Task: estimate the LAK on r2SCAN geometries result for an O atom (bonded to 1 In and 2 Ga at 1.85 to 2.19 Å) in InGaZnO₄ (amorphous, low density, 5.53 g/cm³) (quenched structure 5, no defects) (remark: such values missed their lab check; a learned potential made the glass).
Answer: ¹⁷O quadrupolar coupling constant C_Q 4.80 MHz